Simulation summary

According to r2SCAN, Y3O3Se (R-3) (at 300 K) has a κ_lat (a axis) of 11 W/mK, a lattice contribution to the b-axis thermal conductivity of 11 W/mK and a κph ∥ c of 7.8 W/mK.
At the r2SCAN level, Al2Ge2O7 (C2/c, no. 15) (temp. 300 K) shows a κ_lat (a axis) of 12 W/mK, a lattice contribution to the b-axis thermal conductivity of 12 W/mK and a κph ∥ c of 12 W/mK.